We ran LAK on r2SCAN geometries on a Zn atom (bonded to 5 O; to 4 O without the defect; 3.99 Å from the defect) at interstitial H (charge -1; as H on metal; nearest metals Zn at 1.6 Å, In at 1.8 Å, Zn at 3.0 Å, Ga at 3.2 Å and In at 3.3 Å) in amorphous phase of InGaZnO4 (270 K/ps quench) (remark: such values missed their lab check; a learned potential made the glass; usually not the lowest form at this charge; includes a lasting rearrangement of the glass) and found that its electric quadrupole interaction constant C_Q(⁶⁷Zn) is 19.4 MHz.